1. A15 V₃Pd: DFT (PBEsol) bulk modulus 216 GPa
2. HfZrCS in #160: DFT (PBEsol) bulk modulus 185 GPa
3. Fe₃InAl₂ in #123: PET-OMat-S (machine-learned potential) bulk modulus 108 GPa
4. Cd2SnSeS3 in Cm: PET-OMat-S (machine-learned potential) bulk modulus 25 GPa
5. Ca₂TiGeO₆ in #225: rigid-ion Morse (force field) bulk modulus 196 GPa
6. Sr2Cd2SiGe in P4mm: HSE06 hybrid DFT bulk modulus 46 GPa
7. Ti₃Te₂Se in #155: PET-OMat-S (machine-learned potential) bulk modulus 96 GPa
8. Ta₂Ru₃IrAl₂ in #99: DFT (PBEsol) bulk modulus 249 GPa
9. MgPb₄Se₅ in #12: DFT (PBEsol) bulk modulus 54 GPa
10. MgCdSnSeS₂ in #8: DFT (PBEsol) bulk modulus 69 GPa
11. Mg₃Hf₂ZrPd₆ in #71: DFT (PBEsol) bulk modulus 140 GPa
12. HfTiAg₂ in #99: PET-MAD-S 1.6 (machine-learned potential) bulk modulus 125 GPa
13. SrMgZn₂Ga in #44: DFT (PBEsol) bulk modulus 49 GPa
14. Sr₂La₂Ag₂SeS₅ in #8: PET-OMAD-S (machine-learned potential) bulk modulus 39 GPa
15. DySc₄ in #139: MACE-MPA-0 (machine-learned potential) bulk modulus 49 GPa
16. Sn₃PbGe₈ in #8: DFT (PBEsol) bulk modulus 53 GPa
17. K₂SnH₆ in #164: DFT-LDA bulk modulus 26 GPa
18. Ti₂LiAl₃ in #65: PET-OMat-S (machine-learned potential) bulk modulus 86 GPa
19. PdAg in #187: r2SCAN meta-GGA bulk modulus 143 GPa
20. Mg₄ZnO₅ in #71: WC bulk modulus 151 GPa
21. ScZr₂Si in #119: DFT (PBEsol) bulk modulus 102 GPa
22. CsY2TlSe4 in P-6m2: DFT (PBEsol) bulk modulus 41 GPa
23. TaAu₂ in #191: HSE06 hybrid DFT bulk modulus 207 GPa
24. MgTaPd₆ in #123: PET-OMAD-S (machine-learned potential) bulk modulus 173 GPa